Calculated properties

Eu2Ti2O5 (P4/mmm) by r2SCAN meta-GGA => net magnetic moment 1.56 μB/atom
NbWCo4 (No. 164), Fe_{Co} defect (site 1 of 3), 1-in-24 replacement by r2SCAN meta-GGA => lattice constant a 4.754 Å, lattice constant c 7.765 Å, mean distance from the doped site to its 6 nearest neighbours 2.410 Å, change in volume per atom 5.059 %
zinc selenide (No. 59), (010) surface plane, thickness t = 12.3 Å by r2SCAN+D3(BJ) (remark: doubtful: it includes the strain energy of another functional's geometry) => surface energy 0.34 J/m2; vs experiment: ZnSe (F-43m): surface energy 0.6 J/m² ((110) face, fracture energy, fracture experiments)
Ti3CuAl2 (No. 10), (001) surface plane, thickness t = 6.8 Å by r2SCAN+D3(BJ)-ATM => surface energy 2.13 J/m2
NbMoO4 (No. 119), Nb_{Mo} (q = 0) defect, 30-atom cell, μi = μi(pure element) by SOGGA11 (remark: doubtful: it includes the strain energy of another functional's geometry) => formation energy -2.48 eV
Zr5ZnSn3 (No. 193), Al_{Zn} defect, 1-in-4 replacement by r2SCAN meta-GGA => lattice constant a 8.682 Å, lattice constant c 5.893 Å, mean distance from the doped site to its 8 nearest neighbours 2.801 Å, change in volume per atom 0.225 %
UV2O6 (No. 162), H_{i} (q = 0) defect, simulation box of 27 atoms by HSE06 hybrid DFT (remark: doubtful) => density of states within about 0.4 eV of the Fermi level 0.023 states/eV per atom, spin polarisation near the Fermi level 100 %
TiMn2S6 (C2/m) by r2SCAN+rVV10 => formation energy -1.11 eV/atom
zirconium disilicide (No. 15), Pb_{Si} defect (next to 4 Si and 4 Zr), 1-in-20 replacement by PET-MAD-S 1.6 (machine-learned potential) => substitution energy 1.45 eV
Ti2Sn (Cmcm), (001) surface, 8.9 Å film by HSE06 hybrid DFT (remark: doubtful: it includes the strain energy of another functional's geometry) => surface energy 1.72 J/m2
VNi (No. 129) by MEAM (force field) => lowest optical phonon at the zone centre (negative if imaginary) 197.7 cm⁻¹
LiTl2TiCl6 (No. 164), (10-10) surface plane, thickness t = 11.9 Å by MS-PBEl => largest spin moment on one atom 0.893 μB
zircon-type scandium vanadate, Li_{Sc} defect, 1-in-6 replacement by HSE06 hybrid DFT (remark: doubtful) => net spin moment of the cell 2 μB
Ge3SeTe2 (No. 156), (11-20) surface plane, thickness t = 8.2 Å by BEEF-vdW => ionization energy 5.08 eV
Y4S3O4 (No. 38), N_{O} defect (site 2 of 3), 1-in-12 replacement by r2SCAN meta-GGA => lattice constant a 8.156 Å, lattice constant b 3.772 Å, lattice constant c 12.20 Å, mean distance from the doped site to its 4 nearest neighbours 2.257 Å, change in volume per atom 0.911 %
Co4PdSe8 (No. 119), Al_{Co} defect, 1-in-8 replacement by r2SCAN+rVV10 => density of states within about 0.4 eV of the Fermi level 0.559 states/eV per atom